Calculated properties

crystal; symmetry; case; functional; remark; result
Ru (ruthenium); #194; ordered alloy formed by replacing 1 out of every 16 Ru atoms with In, neutral Ru₁₅In supercell, space group P6̄m2, uniaxial tension along [0001], all other stress components relaxed; r2SCAN meta-GGA; run without spin, though a magnetic state lies lower at the highest stress; "volume change at 15% tensile strain 8.6 %; volume change at 17.5% tensile strain 10.0 %"
Al₃Sc (scandium trialuminide); #221; L1₂ structure, shear on (110) along [11̄0], all other stresses relaxed; r2SCAN meta-GGA; -; "relative volume change at 1.4% shear strain 0.0 %; relative volume change at 3.5% shear strain 0.1 %; relative volume change at 7% shear strain 0.2 %; relative volume change at 10.5% shear strain 0.6 %; relative volume change at 14% shear strain 1.1 %; relative volume change at 17.5% shear strain 1.7 %"
RuO2; P42/mnm; rutile-type structure, in tension along [001], other stresses relaxed; r2SCAN meta-GGA; past the first instability in r2SCAN; volume change at 25% tensile strain 13.8 %
V₂AlC (vanadium aluminum carbide); #194; MAX structure, stretched along [0001] with every other stress component held at zero; r2SCAN meta-GGA; -; "volume change at 15% tensile strain 10.6 %; volume change at 17.5% tensile strain 12.8 %; volume change at 20% tensile strain 15.1 %; volume change at 22.5% tensile strain 17.4 %; volume change at 25% tensile strain 19.8 %"
SrF₂ (strontium fluoride); #225; fluorite structure, uniaxial tension along [111], all other stress components relaxed; r2SCAN meta-GGA; -; "volume change at 1% tensile strain 0.4 %; volume change at 2.5% tensile strain 1.0 %; volume change at 5% tensile strain 2.1 %; volume change at 7.5% tensile strain 3.2 %; volume change at 10% tensile strain 4.4 %; volume change at 12.5% tensile strain 5.8 %"
Hf (hafnium); #194; under [21̄1̄0] uniaxial tensile stress; r2SCAN meta-GGA; -; "volume change at 8.1% tensile strain 2.2 %; volume change at 8.8% tensile strain 2.1 %; volume change at 10% tensile strain 1.9 %"
ScN (scandium nitride); #225; under [100] uniaxial tensile stress; r2SCAN meta-GGA; -; "volume change at 1% tensile strain 0.6 %; volume change at 2.5% tensile strain 1.5 %"
WC (tungsten carbide); #187; structure type WC, [21̄1̄0] tensile test at a constant 4 GPa confining pressure, otherwise relaxed, stress and strain zeroed after hydrostatic loading; r2SCAN meta-GGA; -; "volume change at 15% tensile strain 7.7 %; volume change at 17.5% tensile strain 8.8 %; volume change at 20% tensile strain 9.9 %; volume change at 22.5% tensile strain 10.5 %; volume change at 25% tensile strain 10.9 %; volume change at 27.5% tensile strain 11.1 %"
Pt2Si; I4/mmm; in tension along [001], other stresses relaxed; r2SCAN meta-GGA; past the first instability in r2SCAN; volume change at 47.5% tensile strain 26.6 %
TiSi₂ (titanium disilicide); #70; C54, cell axes b < a < c, all-round equal tensile stress; r2SCAN meta-GGA; -; "change in volume at 0.8% average linear strain 2.4 %; change in volume at 2% average linear strain 6.1 %; change in volume at 4% average linear strain 12.5 %; change in volume at 6% average linear strain 19.1 %; change in volume at 8% average linear strain 25.9 %"
InP (indium phosphide); #216; ordered alloy formed by replacing 1 out of every 8 In atoms with Si, neutral In₇SiP₈ supercell, space group F4̄3m, uniaxial tension along [111], all other stress components relaxed; r2SCAN meta-GGA; -; "volume change at 15% tensile strain 8.6 %; volume change at 15.6% tensile strain 9.2 %; volume change at 16.2% tensile strain 9.8 %; volume change at 17.5% tensile strain 10.8 %; volume change at 20% tensile strain 13.3 %; volume change at 22.5% tensile strain 15.6 %"
SiC (silicon carbide); #186; WZ, [21̄1̄0] tension, other σ_ij = 0; r2SCAN meta-GGA; -; "volume change at 1% tensile strain 0.7 %; volume change at 2.5% tensile strain 1.8 %; volume change at 5% tensile strain 3.6 %; volume change at 7.5% tensile strain 5.3 %; volume change at 10% tensile strain 7.1 %; volume change at 12.5% tensile strain 8.8 %"
Ge (germanium); #227; ordered alloy formed by replacing 1 out of every 16 Ge atoms with Zn, neutral Ge₁₅Zn supercell, space group F4̄3m, uniaxial tension along [111], all other stress components relaxed; r2SCAN meta-GGA; -; "volume change at 1% tensile strain 0.6 %; volume change at 2.5% tensile strain 1.3 %; volume change at 5% tensile strain 2.7 %; volume change at 7.5% tensile strain 4.3 %; volume change at 10% tensile strain 6.0 %; volume change at 12.5% tensile strain 7.9 %"
VAl₃ (vanadium trialuminide); #139; D0₂₂, [100] uniaxial-stress tension (transverse and shear stresses zero); r2SCAN meta-GGA; "run without spin, though a magnetic state lies lower at the highest stress; past the first instability in r2SCAN"; "volume change at 13.8% tensile strain 7.4 %; volume change at 15% tensile strain 7.9 %; volume change at 15.6% tensile strain 8.0 %; volume change at 16.2% tensile strain 7.2 %; volume change at 17.5% tensile strain 1.4 %"
Zr; P63/mmc; in shear on (0001) along [2-1-10], other stresses relaxed; r2SCAN meta-GGA; -; "relative volume change at 1.4% shear strain 0.0 %; relative volume change at 3.5% shear strain -0.1 %; relative volume change at 7% shear strain -0.2 %; relative volume change at 10.5% shear strain -0.4 %; relative volume change at 14% shear strain -0.6 %; relative volume change at 15.8% shear strain -0.8 %"
InN (indium nitride); #186; WZ, [0001] tension, other σ_ij = 0; r2SCAN meta-GGA; -; volume change at 20% tensile strain 15.7 %
Mo (molybdenum); #229; ordered alloy formed by replacing 1 out of every 16 Mo atoms with Bi, charge-neutral Mo₁₅Bi cell with Pm-3m symmetry, uniaxial tensile loading along [100], all other stress components relaxed to zero; r2SCAN meta-GGA; -; "volume change at 13.5% tensile strain 4.3 %; volume change at 15% tensile strain 4.5 %; volume change at 17.5% tensile strain 4.6 %"
AlAs (aluminum arsenide); #216; under [221] uniaxial tensile stress; r2SCAN meta-GGA; -; "volume change at 1% tensile strain 0.6 %; volume change at 2.5% tensile strain 1.4 %; volume change at 5% tensile strain 2.8 %; volume change at 7.5% tensile strain 4.2 %; volume change at 10% tensile strain 5.6 %; volume change at 12.5% tensile strain 6.9 %"
AlN (aluminum nitride); #216; under [111] uniaxial tensile stress; r2SCAN meta-GGA; -; "volume change at 1% tensile strain 0.7 %; volume change at 2.5% tensile strain 1.9 %; volume change at 5% tensile strain 3.8 %; volume change at 7.5% tensile strain 5.9 %; volume change at 10% tensile strain 8.1 %; volume change at 12.5% tensile strain 10.5 %"
RuSi (ruthenium monosilicide); #221; under [210] uniaxial tensile stress; r2SCAN meta-GGA; past the first instability in r2SCAN; "volume change at 21.2% tensile strain 10.7 %; volume change at 22.5% tensile strain 10.6 %"
InAs (indium arsenide); #216; sheared along [11̄0] on (110), cell otherwise free to relax; r2SCAN meta-GGA; -; "relative volume change at 1.4% shear strain 0.0 %; relative volume change at 3.5% shear strain 0.0 %; relative volume change at 7% shear strain -0.1 %; relative volume change at 10.5% shear strain -0.3 %; relative volume change at 14% shear strain -0.5 %; relative volume change at 17.5% shear strain -0.9 %"
Rh₂Si (rhodium silicide); #62; structure type Co₂Si, b < a < c, shear plane (010), shear direction [001], all other σ_ij = 0; r2SCAN meta-GGA; -; "relative volume change at 1.4% shear strain 0.0 %; relative volume change at 3.5% shear strain 0.1 %; relative volume change at 7% shear strain 0.4 %; relative volume change at 10.5% shear strain 1.0 %; relative volume change at 12.2% shear strain 1.4 %; relative volume change at 14% shear strain 1.9 %"
NbSi₂ (niobium disilicide); #180; C40 structure, uniaxial tension along [0001], all other stress components relaxed; r2SCAN meta-GGA; past the first instability in r2SCAN; "volume change at 17.5% tensile strain 11.7 %; volume change at 20% tensile strain 13.3 %; volume change at 22.5% tensile strain 14.9 %"
ZnTe (zinc telluride); #216; under [111] uniaxial tensile stress; r2SCAN meta-GGA; -; "volume change at 1% tensile strain 0.5 %; volume change at 2.5% tensile strain 1.4 %; volume change at 5% tensile strain 3.0 %; volume change at 7.5% tensile strain 4.6 %; volume change at 10% tensile strain 6.4 %; volume change at 12.5% tensile strain 8.5 %"
Si (silicon); #194; hexagonal-diamond structure, in tension along [0001], other stresses relaxed; r2SCAN meta-GGA; -; "volume change at 1% tensile strain 0.7 %; volume change at 2.5% tensile strain 1.8 %; volume change at 5% tensile strain 3.7 %; volume change at 7.5% tensile strain 5.7 %; volume change at 10% tensile strain 7.8 %; volume change at 12.5% tensile strain 10.0 %"
BAs (boron arsenide); #216; uniaxial tension along [100] superimposed on a constant hydrostatic pressure of 4 GPa, other stress components relaxed, stress and strain relative to the hydrostatic state; r2SCAN meta-GGA; -; "volume change at 1% tensile strain 0.6 %; volume change at 2.5% tensile strain 1.5 %; volume change at 5% tensile strain 3.2 %; volume change at 7.5% tensile strain 5.0 %; volume change at 10% tensile strain 6.9 %; volume change at 12.5% tensile strain 8.9 %"
CdS (cadmium sulphide); #186; WZ, [21̄1̄0] tension, other σ_ij = 0; r2SCAN meta-GGA; -; "volume change at 20% tensile strain -3.0 %; volume change at 20.6% tensile strain -3.6 %; volume change at 21.2% tensile strain -4.7 %"
GeTe (germanium telluride); #160; polar rhombohedral structure, in uniaxial strain normal to (0001), lateral lattice held; r2SCAN meta-GGA; -; "volume change at 1.2% tensile strain 1.2 %; volume change at 3% tensile strain 3.0 %; volume change at 6% tensile strain 6.0 %; volume change at 9% tensile strain 9.0 %; volume change at 12% tensile strain 12.0 %; volume change at 13.5% tensile strain 13.5 %"
Mo₅Si₃ (pentamolybdenum trisilicide); #140; W₅Si₃ structure, sheared on the (010) plane in the [001] direction, all other stresses zero; r2SCAN meta-GGA; -; "relative volume change at 1.4% shear strain 0.0 %; relative volume change at 3.5% shear strain 0.1 %; relative volume change at 7% shear strain 0.2 %; relative volume change at 10.5% shear strain 0.5 %; relative volume change at 14% shear strain 0.8 %; relative volume change at 17.5% shear strain 1.2 %"
Cu (copper); #225; ordered alloy formed by replacing 1 out of every 16 Cu atoms with P, neutral Cu₁₅P cell with Im-3m symmetry, [110] tension, lateral contraction and shears free to relax; r2SCAN meta-GGA; -; "volume change at 1% tensile strain 0.3 %; volume change at 2.5% tensile strain 0.7 %; volume change at 5% tensile strain 1.1 %; volume change at 6.2% tensile strain 1.3 %; volume change at 7.5% tensile strain 1.4 %; volume change at 8.8% tensile strain 1.4 %"
MgAl₂O₄ (magnesium aluminate); #227; spinel structure, tensile strain along [110], other stress components free to relax; r2SCAN meta-GGA; past the first instability in r2SCAN; "volume change at 17.5% tensile strain 2.8 %; volume change at 20% tensile strain 3.3 %; volume change at 22.5% tensile strain 4.0 %; volume change at 25% tensile strain 5.0 %; volume change at 27.5% tensile strain 6.2 %; volume change at 30% tensile strain 7.4 %"
NiGe (nickel germanide); #62; MnP-type phase, cell edges b < a < c, stretched along [001] with zero transverse and shear stresses; r2SCAN meta-GGA; -; "volume change at 8.1% tensile strain 3.0 %; volume change at 8.5% tensile strain 3.1 %; volume change at 8.8% tensile strain 3.2 %; volume change at 9.1% tensile strain 3.3 %; volume change at 9.4% tensile strain 3.7 %; volume change at 10% tensile strain 3.9 %"